crystal & case & theory & quadrupole coupling eQVzz/h of ⁶⁹Ga [MHz] & net spin on the atom (in its Voronoi cell) [electrons] \\
\hline
gallium nitride (GaN) & Al–Mn complex (Al$_{Ga}$–Mn$_{Ga}$), charge -1, spin 5/2, about C1 symmetry, nucleus: Ga with 4 N at 1.90 to 1.96 Å, 3.18 Å from the atom with the most spin & PBEsol on HSE06 geometries & -12.1 & 0.015 \\